AM05 predicts that a (110) thin film of LiPd2Sn (slab thickness of about 9 Å) has a calculated E_gap of 0.0 eV.
DFT-LDA predicts that the (100) surface of GeSi3 [Fmm2] (d_slab = 9.7 Å, hydrogen termination) has a calculated E_gap of 1.0 eV.
r2SCAN meta-GGA gives SmScCo4 [F-43m] a calculated E_gap of 0.0 eV.
r2SCAN meta-GGA predicts that RhCo2 [P-3m1] has a calculated E_gap of 0.0 eV.